DFT results

compound & space group & method & density of states within about 0.2 eV of the Fermi level [states/eV per atom] \\
\hline
Zr2PdIrCu2In2 & #115 & HSE06 & 0.406 \\